First-principles data

PBEsol on rescaled r2SCAN geometries gives a freestanding 1.27-nm-diameter nanowire oriented along the [111] direction of Cu (space group No. 225) (69 atoms per repeat, 300 K, current along the wire) (remark: not checked against measurements) a ballistic conductance of 11.3 G₀, a ballistic conductance per cross-sectional area of 0.694 ×10¹⁵ S/m², a ratio to the bulk's ballistic conductance per area of 0.617 and a ratio to the bulk's conductivity (at the same constant relaxation time) of 0.297. PBEsol + non-self-consistent spin-orbit coupling on rescaled r2SCAN geometries gives a freestanding 0.96-nm-diameter nanowire oriented along the [110] direction of niobium arsenide (NbAs) (space group No. 109) (20 atoms per repeat, as Nb10As10, 300 K, current along the wire) (remark: not checked against measurements; partly reconstructed from the ideal cut) a ballistic conductance (Fermi level shifted by -0.2 eV) of 3.36 G₀, a ballistic conductance (Fermi level shifted by -0.1 eV) of 3.22 G₀, a ballistic conductance (Fermi level shifted by +0.1 eV) of 3.57 G₀ and a ballistic conductance (Fermi level shifted by +0.2 eV) of 3.59 G₀. r²SCAN predicts that a freestanding 1.27-nm-diameter nanowire oriented along the [100] direction of W (space group No. 229) (25 atoms per repeat, 300 K, current along the wire) (remark: not checked against measurements) has a ballistic conductance of 18.2 G₀, a ballistic conductance per cross-sectional area of 1.12 ×10¹⁵ S/m², a ratio to the bulk's ballistic conductance per area of 1.28 and a ratio to the bulk's conductivity (at the same constant relaxation time) of 0.937. PBEsol on rescaled r2SCAN geometries predicts that a free-standing 0.49 nm diameter [110] nanowire of TiN (space group Fm-3m) (6 atoms per repeat, as Ti3N3, 300 K, current along the wire) (remark: not checked against measurements; very sensitive to the Fermi level) has a ballistic conductance of 1.22 G₀, a ballistic conductance per cross-sectional area of 0.505 ×10¹⁵ S/m², a ratio to the bulk's ballistic conductance per area of 0.398, a ratio to the bulk's conductivity (at the same constant relaxation time) of 0.165 and a share of the ballistic conductance in the majority spin channel of 50 %. PBEsol on rescaled r2SCAN geometries gives a freestanding 0.55-nm-diameter nanowire oriented along the [100] direction of titanium silicide (TiSi2) (space group No. 63) (6 atoms per repeat, as Ti2Si4, 300 K, current along the wire) (remark: not checked against measurements; very sensitive to the Fermi level) a ballistic conductance of 2.34 G₀, a ballistic conductance per cross-sectional area of 0.761 ×10¹⁵ S/m², a ratio to the bulk's ballistic conductance per area of 2.01, a ratio to the bulk's conductivity (at the same constant relaxation time) of 1.52 and a share of the ballistic conductance in the majority spin channel of 42 %. RPBE on rescaled r2SCAN geometries gives a freestanding 1-nm-diameter nanowire oriented along the [0001] direction of Os (space group No. 194) (24 atoms per repeat, 300 K, current along the wire) (remark: not checked against measurements; functionals differ widely on its moments) a ballistic conductance of 10.5 G₀, a ballistic conductance per cross-sectional area of 1.02 ×10¹⁵ S/m², a ratio to the bulk's ballistic conductance per area of 0.721 and a ratio to the bulk's conductivity (at the same constant relaxation time) of 0.278. r²SCAN gives a freestanding 0.96-nm-diameter nanowire oriented along the [0001] direction of palladium silicide (Pd2Si) (space group No. 189) (18 atoms per repeat, as Pd12Si6, 300 K, current along the wire) (remark: not checked against measurements) a ballistic conductance of 6.44 G₀, a ballistic conductance per cross-sectional area of 0.686 ×10¹⁵ S/m², a ratio to the bulk's ballistic conductance per area of 1.46 and a ratio to the bulk's conductivity (at the same constant relaxation time) of 1.17. PBEsol + non-self-consistent spin-orbit coupling on rescaled r2SCAN geometries gives a free-standing 0.85 nm diameter [2-1-10] nanowire of WC (space group P-6m2) (16 atoms per repeat, as W8C8, 300 K, current along the wire) (remark: not checked against measurements; functionals differ widely on its moments; its moments gain little, and may vanish with more k-points; run without spin, though it may be magnetic) a ballistic conductance of 5.84 G₀, a ballistic conductance per cross-sectional area of 0.797 ×10¹⁵ S/m², a ratio to the bulk's ballistic conductance per area of 2.67 and a ratio to the bulk's conductivity (at the same constant relaxation time) of 2.47. PBEsol on rescaled r2SCAN geometries gives a free-standing 0.95 nm diameter [110] nanowire of WSi2 (space group I4/mmm) (24 atoms per repeat, as W8Si16, 300 K, current along the wire) (remark: not checked against measurements; partly reconstructed from the ideal cut) a ballistic conductance of 2.60 G₀, a ballistic conductance per cross-sectional area of 0.284 ×10¹⁵ S/m², a ratio to the bulk's ballistic conductance per area of 2.07 and a ratio to the bulk's conductivity (at the same constant relaxation time) of 1.11. RPBE on rescaled r2SCAN geometries predicts that a freestanding 1.01-nm-diameter nanowire oriented along the [110] direction of cobalt silicide (CoSi2) (space group No. 225) (24 atoms per repeat, as Co8Si16, 300 K, current along the wire) (remark: not checked against measurements; the k-mesh may miscount a channel; run without spin, though it may be magnetic) has a ballistic conductance (Fermi level shifted by -0.2 eV) of 6.89 G₀, a ballistic conductance (Fermi level shifted by -0.1 eV) of 5.74 G₀, a ballistic conductance (Fermi level shifted by +0.1 eV) of 5.58 G₀ and a ballistic conductance (Fermi level shifted by +0.2 eV) of 5.26 G₀. PBEsol + non-self-consistent spin-orbit coupling on rescaled r2SCAN geometries predicts that a freestanding 1.25-nm-diameter nanowire oriented along the [110] direction of niobium phosphide (NbP) (space group No. 109) (36 atoms per repeat, as Nb18P18, 300 K, current along the wire) (remark: not checked against measurements; partly reconstructed from the ideal cut; functionals differ widely on its moments; its moments gain little, and may vanish with more k-points; the k-mesh may miscount a channel) has a ballistic conductance of 2.60 G₀, a ballistic conductance per cross-sectional area of 0.168 ×10¹⁵ S/m², a ratio to the bulk's ballistic conductance per area of 2.60 and a ratio to the bulk's conductivity (at the same constant relaxation time) of 0.716. PBEsol + non-self-consistent spin-orbit coupling on rescaled r2SCAN geometries predicts that a freestanding 0.82-nm-diameter nanowire oriented along the [110] direction of Ir (space group No. 225) (10 atoms per repeat, 300 K, current along the wire) (remark: not checked against measurements; functionals differ widely on its moments) has a ballistic conductance of 9.33 G₀, a ballistic conductance per cross-sectional area of 1.39 ×10¹⁵ S/m², a ratio to the bulk's ballistic conductance per area of 0.717 and a ratio to the bulk's conductivity (at the same constant relaxation time) of 0.285.